Simulation summary

According to HSE06, monoclinic In3GaAl2As6 (indium gallium aluminum arsenide) (Cm) (-1.2% isotropic strain within the (001) plane) has a lattice parameter a of 13.63 Å, a b of 4.106 Å, a lattice constant c of 11.87 Å, a theoretical density of 5.065 g cm⁻³, a mean nearest-neighbor separation of 2.486 Å and a shortest Ga–neighbor distance in the first coordination shell of 2.433 Å. According to r²SCAN, orthorhombic La3FeAl2O9 (lanthanum iron aluminum oxide) (Cmmm) (+0.8% uniaxial deformation along [010]) has a highest spin magnetic moment among all atomic sites of 4.125 μ_B, an E(ε) − E(0) of 0.648 meV per atom and a uniaxial stress (tension positive) of 2.543 GPa.